{"compound": "reaction Ir(cod)(Cp)* → Ir(cod)* + (Cp)* on Ir(211) precovered with 7.7 NH per nm²", "system": "1.82 nm² cell, cod: 1,5-cyclooctadiene", "method": "r²SCAN+rVV10//rev-vdW-DF2", "remark": "the same calculation in rev-vdW-DF2 missed its lab check on clean surfaces' barriers; an adsorbate's ring lies on the surface, and has nearly left its metal; a lower path may have been missed; DFT didn't follow the whole path", "forward barrier Ea,fwd, referenced to the adsorbed reactant [eV]": 2.26}
{"compound": "CuAu-I ordered In₀.₅Ga₀.₅As", "system": "iridium dopant on a gallium site (Ir_Ga), ordered alloy, ground-state structure in each charge state", "method": "DFT-HSE06", "remark": "not checked against measurements", "relaxation volume in charge state +2 with the Fermi level at the valence band maximum [Å3]": 0.6, "V_rel (q = +2, EF = CBM) [Å3]": 33.9, "dE_f/dε_∥ ((001) biaxial strain, tension positive, charge state +2, EF = E_VBM) [meV/%]": -63, "strain derivative of the defect formation energy, dE_f/dε, for uniaxial tensile stress along [100] (tetragonal cell axes), q = +2, EF at the VBM [meV/%]": -31}
{"compound": "bare a-Al₂O₃", "system": "N atom (bonded to 2 H and C, and to Al of the surface) of intact adsorbed aniline, adsorbate coverage of 0.90 per nm²", "method": "r²SCAN ΔSCF on r²SCAN+rVV10 geometries", "remark": "one small patch, and a learned potential made the glass", "N 1s core ionization energy (relative to the vacuum level of the surface with no adsorbate, calibrated using one experimental peak) [eV]": 407.24}
{"compound": "cubic nickel monoaluminide", "space_group": "#221", "system": "suspended (111)-oriented film, 1.07 nm in thickness,, 13 atomic layers, Al-terminated on both sides, ordered N adlayer of 7.1 atoms/nm² on the top surface, T = 300 K, transport along [10-1]", "method": "RPBE on rescaled r²SCAN geometries", "remark": "not checked against measurements", "bulk-normalized conductivity (CRTA, same τ as bulk)": 0.275}